When GePb₄Sn₃ (P2) (+1% uniaxial strain along [001]) is calculated with PET-OMat-S (machine-learned potential), the V/N is 38.4 Å3/atom.